Calculations on LiHCO₃ (#4) with r2SCAN+rVV10 yield a net magnetization of 0.00 μB/atom.

Calculations on RbBaBiF₆ (#143) with r2SCAN+U yield a net magnetization of 0.00 μB/atom.

With r2SCAN, we obtain for Cs₂Rh₃Se₄ (#69) (remark: the magnetic order is undecided) a net magnetization of 0.00 μB/atom.

Calculations on MnNi2CdSn (P3m1) with r2SCAN (remark: the magnetic order is undecided) yield a net magnetization of 0.00 μB/atom.

Calculations on RbNa₇(C₂O₄)₄ (#1) with r2SCAN+rVV10 yield a net magnetization of 0.00 μB/atom.

Calculations on Be₆HgH₁₂ (#148) with r2SCAN+rVV10 yield a net magnetization of 0.00 μB/atom.

Calculations on K₈Zn₄Ge₄O₁₅ (#4) with r2SCAN yield a net magnetization of 0.00 μB/atom.

Calculations on NaBiSe₂ (#227) with r2SCAN+rVV10 yield a net magnetization of 0.00 μB/atom.

Calculations on RbSbO₂ (#15) with r2SCAN yield a net magnetization of 0.00 μB/atom.

With r2SCAN+rVV10, we obtain for BeHf₈Te₄ (#121) a net magnetization of 0.00 μB/atom.

Calculations on BaAgAsS₃ (#14) with r2SCAN+rVV10 yield a net magnetization of 0.00 μB/atom.

With r2SCAN, we obtain for Ba₆Lu₃Cu₄InO₁₀Se₄ (#8) a net magnetization of 0.00 μB/atom.

Calculations on Y₅Au₂Bi (#140) with r2SCAN+rVV10 yield a net magnetization of 0.00 μB/atom.

With r2SCAN, we obtain for La₃Mo₂N₆ (#139) a net magnetization of 0.00 μB/atom.

With r2SCAN+rVV10, we obtain for CaCO3·H2O (Cmcm) a net magnetization of 0.00 μB/atom.

Calculations on La₄O₄TeSe (#164) with r2SCAN yield a net magnetization of 0.00 μB/atom.